| crystal | symmetry | expt. | theory | energy of formation [eV per atom] |
|---|---|---|---|---|
| tungstic oxide | Cc, no. 9 | WO3 (monoclinic, P21/c): formation enthalpy -842.7 kJ/mol (298 K) | r²SCAN | -2.29 |
| AlOsNCl6 | Pc, no. 7 | - | r2SCAN+rVV10 | -0.94 |
| TaIrB | Pnma, no. 62 | - | r²SCAN | -0.65 |
| BeSiAs2 | P-4m2, no. 115 | - | r2SCAN+rVV10 | -0.29 |
| Sr2Bi3FeO12 | C2/m | - | r²SCAN | -1.54 |
| MgMoS4 | P-42m | - | vdW-DF3-opt2 | -0.64 |
| ThSn2O4 | I4/mmm, no. 139 | - | r2SCAN+rVV10 | -2.58 |
| BaLaPd2B2N2 | P4/nmm, no. 129 | - | r²SCAN | -0.99 |
| Cs2TlBiO3 | P213 | - | HSE06 | -1.15 |
| Mg16TcAs7N24 | Pm, no. 6 | - | r2SCANh | -0.65 |
| gallium orthovanadate | C2/m, no. 12 | - | PBEsol | -2.15 |
| In2Ti8N9 | R-3m, no. 166 | - | r²SCAN | -1.63 |
| LaPdIn | P-62m, no. 189 | - | r²SCAN | -0.89 |
| Fe2SiN3 | Cmc21, no. 36 | - | r²SCAN | -0.52 |
| Pd2CuB | Pnma, no. 62 | - | r²SCAN | -0.15 |
| RhCu7Al6 | R-3m, no. 166 | - | r²SCAN | -0.36 |